Computed values

| formula | case | theory | remark | result |
|---|---|---|---|---|
| Pca2_1 ZrO$_2$ (001) slab in vacuum (6 cation layers) | c-polar, 1×2 cell, 2 OH⁻ on the +P face and 2 H⁺ on the −P face, 1 La-for-Zr and 1 H interstitial per 53 Å² cell, dopants in the surface cation layer at the +P end | one-shot HSE06 on r2SCAN+rVV10 orbitals and geometries | not checked against measurements | solution energy E$_{sol}$ referenced to h-La$_2$O$_3$, H$_2$O and m-ZrO$_2$ -1.637 eV per La |
| vacuum-separated Hf$_{0.5}$Zr$_{0.5}$O$_2$ (111) slab containing 6 cation layers and constructed from the monoclinic structure (space group P21/c) | Hf and Zr in alternate planes, bare, doped with 1 La for Hf and 1 interstitial H per 49 Å² cell, dopants in the outermost cation layer | LDA on r2SCAN+rVV10 geometries | not checked against measurements | solution energy E$_{sol}$ referenced to h-La$_2$O$_3$, H$_2$O and m-HfO$_2$ -2.042 eV per La; E$_{vac}$ offset change vs. undoped film (dopant-side face − far face) -0.98 eV |